DFT results

With DFT (PBEsol), we obtain for Fe4Pd6ZnAg in I4/mmm a ΔE_mix vs. P4/mmm Fe2Pd3Zn and P4/mmm Fe2Pd3Ag of 4.158 meV per atom, a Poisson's ratio (Hill) of 0.322, a vL (polycrystal) of 5.136 km/s, a polycrystalline transverse sound velocity of 2.634 km/s and a Debye temperature from elastic wave velocities of 366.9 K.